* hydrogen-passivated Si(100)-2×1 surface with one H bonded to each dimer Si atom, reaction Si-H* + TaCl5 → Si-Cl* + TaHCl4 (ligand's swap with surface hydrogen), lateral cell size 1.18 nm²: HSE06-D3(BJ)//r²SCAN+rVV10 (remark: not checked against measurements) energy barrier relative to the adsorbed reactants 1.03 eV, saddle-point energy relative to the reactant asymptote 0.04 eV, reverse activation barrier Ea,r with respect to the adsorbed products 0.41 eV, overall energy barrier including desorption (largest rise from any state to a subsequent one) 1.23 eV
* clean GaAs (110) facet, reaction PH2C(CH3)3(g) → PHC(CH3)3* + H* (dissociative adsorption; PHC(CH3)3 goes to the Ga atom and H to the As atom) at two bonded surface atoms (bare Ga and bare As), lateral cell area of 1.35 nm²: ωB97M-V//r²SCAN+rVV10 (remark: r2SCAN+rVV10 missed its lab check on barriers) activation barrier relative to the adsorbed state 1.77 eV, ΔETS with reactants at infinite separation as reference 0.56 eV, reverse reaction barrier 1.21 eV
* RP-structured Ba5Ti4O13, stress-free, space group Fmm2: PBEsol (remark: not checked against measurements) lowest zone-centre optical mode frequency (44-atom cell, LO–TO splitting neglected) 53 1/cm, highest optical phonon frequency at q = 0 (44-atom cell, no non-analytical correction) 761 1/cm
* bare Rh(111) following chlorine adsorption, 12.1 × 10¹⁴ cm⁻² Cl added, A = 0.75 nm² per surface cell: r²SCAN+rVV10 (remark: a rebuilt layer, which a real surface needn't reach; r2SCAN+rVV10's magnetism here may be an artefact) mean net atomic charge (Bader) before modification, surface Rh that gains 1 added Cl neighbors -0.05 e, final-state mean Bader charge of surface rhodium bonded to 1 added Cl 0.18 e, mean Rh–Rh back-bond length before modification, for back bonds that stay intact, surface Rh bonded to 1 of the added Cl 2.668 angstrom, mean d(Rh–Rh) of intact back bonds, post-modification, surface Rh with 1 added Cl 2.667 angstrom
* wurtzite AlN (P63mc), Co on Al's site, charge -1, spin 3/2, about C3v symmetry, nucleus: Co with 4 N at 2.02 to 2.03 Å, part of the defect and with the most spin: PBEsol on HSE06 geometries net unpaired spin inside the atomic Voronoi polyhedron 2.387 electrons
* wurtzite GaN, As_N-V_Ga associate, charge -3, atom: As with 3 Ga at 2.32 to 2.33 Å and 3 N at 2.88 to 2.92 Å, part of the defect: r2SCAN ground-state q_Bader(As) -0.58 e
* MFM capacitor at V = 0 (film: Pca21 Hf0.5Zr0.5O2 (001), both electrodes: TiN (111) with Ti termination), 8 cation planes thick, ordered alloy, rock-salt TiN strained to fit the film, abrupt single-domain model, polarization counted from cubic fluorite, with Ru in place of the metal of the electrode's first plane at its top interface, at the top electrode: PBEsol on r²SCAN+rVV10 geometries (remark: the same calculation in r2SCAN+rVV10 missed its lab check; includes any change in the interface's bonding) switching-induced shift of the electron injection barrier (P away from minus toward the electrode) -1.24 eV
* Mg_Si substitutional defect at the (113) twin boundary in C54-type TiSi2, 0.72 nm² of boundary area per solute atom, cell axes in order of increasing length a, b, c: r2SCAN (remark: not checked against measurements; the fracture surfaces are metastable) Rice-Wang change in cleavage work per impurity atom (negative when embrittling), impurity at its minimum-energy site on either cleaved surface -0.48 eV, change in the Griffith work of interfacial separation due to the solute (most stable site on either fracture surface) -0.11 J/m2, fracture-surface segregation energy, lowest over the sites of both surfaces, relative to substitutional solute in bulk TiSi2 (negative = attractive) -2.10 eV